- diamond-cubic germanium, substitutional Pt dopant ($\mathrm{Pt_{Ge}}$), ground-state configuration in each charge state: DD-r²SCAN (remark: the spin is unsure) relaxation volume in charge state -1 with the Fermi level at the valence band maximum 0.0 Å³, relaxation volume of the defect with charge -1, electron chemical potential at the CBM -7.8 Å³, lowest (most negative or least positive) strain derivative of the formation energy among defect orientations, (001) biaxial tension, charge state -1, Fermi level at the valence band maximum -105 meV/%, max. slope of formation energy vs. (001) biaxial tensile strain across orientational variants of the defect, q = -1, E$_{F}$ = VBM 53 meV/%, dE_f/dε for uniaxial stress ∥ [110] (ε > 0 in tension, q = -1, E$_{F}$ = E$_{VBM}$, min. over orientations) -95 meV/%, max ∂E$_{form}$/∂ε for [110] uniaxial stress, tension positive, maximum taken over orientations, charge state q = -1, ε$_{F}$ = VBM 26 meV/%